Task: estimate the LDA result for O on the S site (O<sub>S</sub>) in triclinic S1 Se1 Si1 (P-1) (1/12 substitution) (remark: doubtful: it includes the strain energy of another functional's geometry).
Answer: ΔE<sub>sub</sub> -2.5 eV

Q: What does r²SCAN give for the monoclinic C2 Nb2 Ti1(1 1 0) surface (C2/c) (8.9 Å thick)?
A: The specific surface energy is 3.2 J m-2.

Q: What does r2SCAN+D3(BJ) give for a sheet of AuGaTe2 (Ibam) (1 layer)?
A: The effective mass of electrons is 0.23 mₑ.

Task: estimate the EV93 result for the (11-20) surface of LaScNi2Si2 (P-3m1) (6.2 Å film).
Answer: calculated E<sub>g</sub> 0.0 eV

Q: What does HSE give for the (110) surface of MgLaAgIn (F-43m) (10.3 Å film)?
A: The calculated E<sub>g</sub> is 0.0 eV.

Task: estimate the r2SCAN+rVV10 result for Re on the Ta site (Re<sub>Ta</sub>) (3-fold site) in hexagonal perovskite Ba<sub>5</sub>Ta<sub>4</sub>O<sub>15</sub> (1/4 substitution) (remark: doubtful: differences from other cells or methods may come from unequal k-meshes, smearings or other settings).
Answer: largest local magnetic moment (spin contribution) 0.882 μ_B

Task: estimate the r²SCAN result for vanadium on the Ti site (next to 2 As, 3 Ga and 10 Ti) in hexagonal As3 Ga3 Ti10 (P-62m) (1/20 substitution).
Answer: ΔE<sub>sub</sub> 0.8 eV

Q: What does r²SCAN give for Zn substituting for Al (next to 6 Al and 6 Ga) in Ga2Al3 (R-3m) (1 in 21) (remark: doubtful)?
A: The density of states within about 0.4 eV of the Fermi energy is 0.330 states/eV per atom.

Q: What does B3LYP give for orthorhombic ordered SrTe<sub>0.5</sub>Se<sub>2.5</sub> (Cmm2)?
A: The E<sub>onset</sub> (α = 10 μm⁻¹) is 2.926 eV, the reflectivity at 589 nm is 26.73 %, the index of refraction at 589 nm is 3.141, the k (589 nm) is 0.000, the index of refraction at 193 nm is 1.968 and the k (193 nm) is 1.645.

Q: What does HSEsol give for the tetragonal Ag1 Se2 Y1(0 0 1) surface (P-42<sub>1</sub>m) (4.3 Å thick)?
A: The calculated E<sub>g</sub> is 3.2 eV.

Q: What does PBEsol+D3 give for the neutral P vacancy (V<sub>P</sub>) (site 4 of 5) in triclinic In7 P5 Sb2 (P1) (28-atom supercell, referenced to the pure elements) (remark: doubtful: it includes the strain energy of another functional's geometry)?
A: The formation energy E<sub>f</sub> is 2.4 eV.

Task: estimate the r²SCAN result for the neutral N vacancy (V<sub>N</sub>) (site 2 of 3) in monoclinic Hf5 N5 Ti1 (C2/m) (cell size N<sub>atoms</sub> = 33).
Answer: density of states within about 0.4 eV of the Fermi energy 0.389 states/eV per atom

Task: estimate the HSE result for the cubic Al1 Au1 Li1 Sc1(1 1 0) surface (F-43m) (4.5 Å thick).
Answer: VBM depth below vacuum 3.1 eV

Task: estimate the r²SCAN result for the neutral Sn vacancy (V<sub>Sn</sub>) in tetragonal Ir1 Pd1 Sn1 Zn1 (I-4m2) (cell size N<sub>atoms</sub> = 32).
Answer: average outward displacement of the defect's nearest neighbors -0.074 Å and displacement d<sub>max</sub> of the most displaced host atom 0.218 Å

Task: estimate the BLYP result for the trigonal Cd1 Pb2 Se1 Te2(11-20) surface (P3m1) (4.4 Å thick).
Answer: electron affinity χ 3.6 eV

Task: estimate the SG4 result for Al substituting for Si (site 4 of 7) in Si7C3 (Cm) (1 in 21).
Answer: ΔE<sub>sub</sub> 0.0 eV